Computed values

## gaseous dmap, name: 1-dimethylamino-2-propoxyl radical
ωB97X-D3(BJ) results
shortest C–H bond distance: 1.100 Å
max. C-H bond distance: 1.113 Å
length of the shortest C-C bond: 1.532 Å
longest C–C bond distance: 1.607 Å
bond length between C and O: 1.346 Å
shortest C–N bond distance: 1.423 Å

## gaseous Hnacnac, name: N,N'-dimethyl-2,4-pentanediimine (enamine)
ωB97X-D3(BJ) results
shortest C–H bond distance: 1.091 Å
max. C-H bond distance: 1.104 Å
length of the shortest C-C bond: 1.376 Å
longest C–C bond distance: 1.517 Å
shortest C–N bond distance: 1.295 Å
max. C-N bond distance: 1.451 Å

## gaseous PhNHMe, name: N-methylaniline
ωB97X-D3(BJ) results
shortest C–H bond distance: 1.091 Å
max. C-H bond distance: 1.107 Å
shortest N–C bond distance: 1.391 Å
max. N-C bond distance: 1.447 Å
bond length between N and H: 1.006 Å
length of the shortest C-C bond: 1.390 Å

## gaseous CH2OMe, name: methoxymethyl radical
ωB97X-D3(BJ) results
shortest C–H bond distance: 1.082 Å
max. C-H bond distance: 1.096 Å
shortest C–O bond distance: 1.352 Å
max. C-O bond distance: 1.419 Å

## gaseous (CH2SiH2)3⁺, doublet, cation of: 1,3,5-trisilacyclohexane
ωB97X-D3(BJ) results
shortest C–H bond distance: 1.099 Å
max. C-H bond distance: 1.105 Å
shortest C–Si bond distance: 1.829 Å
max. C-Si bond distance: 1.974 Å
shortest Si–H bond distance: 1.475 Å
max. Si-H bond distance: 1.497 Å

## gaseous tBu-amd⁻, singlet, anion of: the neutral radical of the N,N'-di-tert-butylacetamidinato ligand
ωB97X-D3(BJ) results
shortest C–H bond distance: 1.098 Å
max. C-H bond distance: 1.107 Å
bonded C–C distance: 1.542 Å
shortest C–N bond distance: 1.325 Å
max. C-N bond distance: 1.460 Å

## gaseous Hthd⁻, doublet, anion of: 2,2,6,6-tetramethyl-3,5-heptanedione (enol)
ωB97X-D3(BJ) results
remark: more diffuse functions might bind the anion more; the ion is at best metastable
shortest C–H bond distance: 1.089 Å
max. C-H bond distance: 1.106 Å
length of the shortest C-C bond: 1.404 Å
longest C–C bond distance: 1.545 Å
shortest C–O bond distance: 1.312 Å
max. C-O bond distance: 1.376 Å

## gaseous triaz⁻, singlet, anion of: the neutral radical of the 1,3-diisopropyltriazenido ligand
ωB97X-D3(BJ) results
shortest C–H bond distance: 1.102 Å
max. C-H bond distance: 1.110 Å
bonded C–C distance: 1.536 Å
shortest C–N bond distance: 1.457 Å
max. C-N bond distance: 1.467 Å
length of the shortest N-N bond: 1.287 Å